PET-OMat-S (machine-learned potential) gives RbCdCl₃ in P6₃/mmc, no. 194 (+1.5% isotropic strain within the (101̄0) plane) a lowest zone-center optical phonon frequency (negative if imaginary) of -30.13 cm^-1. PBEsol predicts that Mg4TeSe3 in Pm-3m (+2% biaxial strain in the (111) plane, other dimensions held) has a lowest zone-center optical phonon frequency (negative if imaginary) of 50.17 cm^-1. PBEsol predicts that SrRhGe₃ in I4mm, no. 107 has a lowest zone-center optical phonon frequency (negative if imaginary) of 104.5 cm^-1. r²SCAN+D3(BJ)-ATM gives Y₂SiMoO₈ in I4̄, no. 82 ((001) biaxial strain, ε∥ = +2.4%, ε⊥ = 0) a lowest zone-center optical phonon frequency (negative if imaginary) of 102.8 cm^-1, an orientationally averaged electronic relative permittivity εr,∞ of 4.265, a n∞ (orientational average) of 2.065 and a birefringence (ne − no) of -0.087. SevenNet-0 (machine-learned potential) predicts that Sr₃In₂O₅Se in P4/mmm, no. 123 has a lowest zone-center optical phonon frequency (negative if imaginary) of -90.20 cm^-1. PET-OMat-S (machine-learned potential) predicts that ZrTi₂InB in P4/mmm, no. 123 has a lowest zone-center optical phonon frequency (negative if imaginary) of 112.6 cm^-1. r2SCAN gives Ga₃P₂Sb in I4̄m2, no. 119 (under 3 GPa pressure) a lowest zone-center optical phonon frequency (negative if imaginary) of 70.91 cm^-1, a Tr(κL)/3 at 300 K of 29.65 W m⁻¹ K⁻¹, a lattice thermal conductivity perpendicular to the c axis at 300 K of 33.56 W m⁻¹ K⁻¹ and an isotopically pure lattice thermal conductivity κ_pure at 300 K, averaged over x, y and z of 30.95 W m⁻¹ K⁻¹. r2SCAN gives Cs3RbTe2 in P-4m2 (+1.5% biaxial strain in the (001) plane) a lowest zone-center optical phonon frequency (negative if imaginary) of 36.92 cm^-1, an orientationally averaged electronic relative permittivity εr,∞ of 3.257, a n∞ (orientational average) of 1.805 and a birefringence (ne − no) of -0.005. r2SCAN gives Ca₂CoZnO₂Se₂ in P3m1, no. 156 (remark: not the ground state) a lowest zone-center optical phonon frequency (negative if imaginary) of 58.54 cm^-1. PBEsol gives Hf₂MoIn in P4/mmm, no. 123 (under 6 GPa pressure) a lowest zone-center optical phonon frequency (negative if imaginary) of 100.0 cm^-1. PBEsol predicts that NiCu₂ in I4/mmm, no. 139 has a lowest zone-center optical phonon frequency (negative if imaginary) of 165.7 cm^-1. HSE06 gives In₄N₃Sb in Pm, no. 6 a lowest zone-center optical phonon frequency (negative if imaginary) of 38.90 cm^-1. r2SCAN predicts that AlSiCN in P3m1 (at 2 GPa) has a lowest zone-center optical phonon frequency (negative if imaginary) of 258.3 cm^-1, a Tr(κL)/3 at 300 K of 322.9 W m⁻¹ K⁻¹, a lattice thermal conductivity perpendicular to the c axis at 300 K of 358.6 W m⁻¹ K⁻¹, a κL along the c axis at 300 K of 251.4 W m⁻¹ K⁻¹ and an isotopically pure lattice thermal conductivity κ_pure at 300 K, averaged over x, y and z of 333.6 W m⁻¹ K⁻¹. PET-OMat-S (machine-learned potential) predicts that NbVAu₂ in P4/mmm, no. 123 (-0.75% isotropic strain within the (110) plane) has a lowest zone-center optical phonon frequency (negative if imaginary) of 68.69 cm^-1. PBEsol gives TiNiSi4 in R-3m a lowest zone-center optical phonon frequency (negative if imaginary) of 157.1 cm^-1. r²SCAN+rVV10 predicts that alpha-MoTe₂ has a lowest zone-center optical phonon frequency (negative if imaginary) of 23.58 cm^-1. PET-MAD-S 1.6 (machine-learned potential) gives ScAg₂Zn₃ in P6/mmm, no. 191 a lowest zone-center optical phonon frequency (negative if imaginary) of -32.52 cm^-1. r²SCAN+D3(BJ) predicts that Cs₆OTe₂ in P3̄m1, no. 164 has a lowest zone-center optical phonon frequency (negative if imaginary) of 22.83 cm^-1, an orientationally averaged electronic relative permittivity εr,∞ of 4.090, a n∞ (orientational average) of 2.022 and a birefringence (ne − no) of 0.009. PET-OMat-S (machine-learned potential) gives YCuPdIn in F4̄3m, no. 216 a lowest zone-center optical phonon frequency (negative if imaginary) of 62.22 cm^-1. EAM (force field) predicts that ZrPd3 in I4/mmm has a lowest zone-center optical phonon frequency (negative if imaginary) of 118.1 cm^-1. r2SCAN gives YScAg₄ in C2/m, no. 12 (+0.5% isotropic strain within the (010) plane) a lowest zone-center optical phonon frequency (negative if imaginary) of 75.82 cm^-1. r²SCAN+rVV10 predicts that TaPt2S2Se4 in P3m1 has a lowest zone-center optical phonon frequency (negative if imaginary) of 18.74 cm^-1. HISS gives Ti3TaC in Pm-3m a lowest zone-center optical phonon frequency (negative if imaginary) of 81.69 cm^-1. r2SCAN predicts that baddeleyite-type TiO2 in P21/c has a lowest zone-center optical phonon frequency (negative if imaginary) of 132.5 cm^-1. PBEsol gives TiRuNiZn in Pmmm, no. 47 a lowest zone-center optical phonon frequency (negative if imaginary) of 150.4 cm^-1, a λ of 0.079 and an electron mean free path at 300 K of 27.14 nm. PBEsol gives AuIn₃P₂Te₂ in P4̄m2, no. 115 a lowest zone-center optical phonon frequency (negative if imaginary) of 16.63 cm^-1. PBEsol predicts that Ti₄CSb₂P in P3̄m1, no. 164 has a lowest zone-center optical phonon frequency (negative if imaginary) of 88.58 cm^-1, a phonon-limited in-plane resistivity ρab at 300 K of 57.33 μΩ·cm, a 300 K lattice-scattering resistivity along c of 46.06 μΩ·cm, a λ of 0.554 and an electron mean free path at 300 K of 3.409 nm. r2SCAN predicts that Ba₃Sr₄O₇ in Immm, no. 71 has a lowest zone-center optical phonon frequency (negative if imaginary) of 55.21 cm^-1, an orientationally averaged electronic relative permittivity εr,∞ of 3.699 and a n∞ (orientational average) of 1.923. MACE-MPA-0 (machine-learned potential) predicts that Cr₃VCN in Imm2, no. 44 has a lowest zone-center optical phonon frequency (negative if imaginary) of 129.9 cm^-1. PBEsol predicts that Zr₃AlC₂N₂ in P3m1, no. 156 has a lowest zone-center optical phonon frequency (negative if imaginary) of 138.4 cm^-1, a phonon-limited in-plane resistivity ρab at 300 K of 64.13 μΩ·cm, a 300 K lattice-scattering resistivity along c of 36.31 μΩ·cm, a λ of 0.489 and an electron mean free path at 300 K of 5.056 nm. r2SCAN gives WPd₃ in I4/mmm, no. 139 (-1% strain applied along the [110] axis) a lowest zone-center optical phonon frequency (negative if imaginary) of 118.0 cm^-1. r2SCAN gives Y₂O₂Te in P3̄m1, no. 164 a lowest zone-center optical phonon frequency (negative if imaginary) of 114.1 cm^-1.